With DFT-LDA, we obtain for the (100) surface of YBO2Se (space group Cmc21) (8.4 Å film) a conduction band minimum below the vacuum level of 2.85 eV.